{"formula": "Al2PSb", "sg": "P-4m2", "case": "+2% (110) biaxial strain", "xc": "MACE-MPA-0 (machine-learned potential)", "energy relative to the unstrained cell [meV/atom]": 5.871, "mean in-plane stress, positive in tension [GPa]": 1.842}
{"formula": "lead aluminum niobium oxide Pb2AlNbO6", "sg": "Fm-3m", "case": "[001]–[110] shear strain: +2.4%", "xc": "PBEsol", "energy relative to the unstrained cell [meV/atom]": 2.315, "shear stress [GPa]": 2.581}
{"formula": "InAl2BN4", "sg": "P-42m", "case": "[001] axis strained uniaxially by +2.4%", "xc": "PET-OMAD-S (machine-learned potential)", "energy relative to the unstrained cell [meV/atom]": 3.708, "uniaxial stress, positive in tension [GPa]": 5.205}
{"formula": "Ge3S5Se", "sg": "Cm", "case": "+1% (001) biaxial strain", "xc": "r2SCAN+rVV10", "energy relative to the unstrained cell [meV/atom]": 1.109, "mean in-plane stress, positive in tension [GPa]": 0.857}
{"formula": "CsC2O2", "sg": "C2/m", "case": "+1.2% uniaxial strain along [010]", "xc": "MACE-MPA-0 (machine-learned potential)", "remark": "doubtful: it relaxed to a cell whose proportions differ from the given one's by over 8%", "energy relative to the unstrained cell [meV/atom]": 0.218, "uniaxial stress, positive in tension [GPa]": 0.290}
{"formula": "Mg2CdZn3Te6", "sg": "P3m1", "case": "+2.4% biaxial strain in the (0001) plane", "xc": "PBEsol", "energy relative to the unstrained cell [meV/atom]": 8.321, "mean in-plane stress, positive in tension [GPa]": 1.761}
{"formula": "WO3", "sg": "P-421m", "case": "-0.75% biaxial strain in the (100) plane", "xc": "r2SCAN+rVV10", "remark": "doubtful: the cells may differ in a second way, such as a distortion that only some of them made, so their differences needn't come from the stated change", "energy relative to the unstrained cell [meV/atom]": -4.435}
{"formula": "chalcopyrite AgAlS2", "sg": "I-42d", "case": "(001) biaxial strain, ε∥ = +2.4%, ε⊥ = 0", "xc": "PET-OMAD-S (machine-learned potential)", "energy relative to the unstrained cell [meV/atom]": 10.84, "mean in-plane stress, positive in tension [GPa]": 3.262}
{"formula": "Al3BP3As", "sg": "Pmm2", "case": "+1.5% (001) biaxial strain", "xc": "mBEEF", "energy relative to the unstrained cell [meV/atom]": 4.166, "mean in-plane stress, positive in tension [GPa]": 2.416}
{"formula": "WMoS3Se", "sg": "P3m1", "case": "[0001] axis strained uniaxially by +1.2%", "xc": "r2SCAN+D3(BJ)", "energy relative to the unstrained cell [meV/atom]": 0.294, "uniaxial stress, positive in tension [GPa]": 0.592}
{"formula": "Zn2Ga2O5", "sg": "R3m", "case": "+3% biaxial strain in the (10-10) plane", "xc": "r2SCAN", "energy relative to the unstrained cell [meV/atom]": 13.95, "mean in-plane stress, positive in tension [GPa]": 6.801}
{"formula": "In2AlGaP2Sb2", "sg": "Cm", "case": "-0.8% biaxial strain in the (010) plane", "xc": "r2SCAN", "energy relative to the unstrained cell [meV/atom]": 1.393, "mean in-plane stress, positive in tension [GPa]": -1.036}